Calculated properties

Calculations on the Shockley partial of 90° character in Ge [Fd-3m] (Burgers vector 1/6⟨112⟩, line along ⟨110⟩, glide plane (111), core structure: glide set, with the single-period reconstruction, dipole array with cores 20 Å apart) with dielectric-dependent r²SCAN hybrid on r²SCAN geometries (remark: not checked against measurements) yield an E_core + Eel + ESF per unit length of dislocation of 0.540 eV/Å.
With r²SCAN-D4/SMD//B3LYP-D4, we obtain for the rupture of the Y–O linkage of Y(OH)2(H2O)–OSi(OH)3 (a molecular model of yttrium silicate) on reaction with HF in water (3 additional explicit waters, etchant concentration 1 mol/L, via initial coordination of the entering group to the metal) (remark: this method missed its lab check; the metal has fewer neighbors than in many solids, so may react far more easily than its film; the metal may hold too few waters; ωB97M-V's barriers on metals are below measured ones; forms with a further bridge, which can be much lower, were left out) an effective activation Gibbs energy at 25 °C (maximum rise above the lowest preceding minimum, reactants included) of 38.1 kJ/mol and a log10 of the pseudo-first-order Eyring rate constant per bond in s⁻¹ at 25 °C and 1 mol/L etchant of 6.1.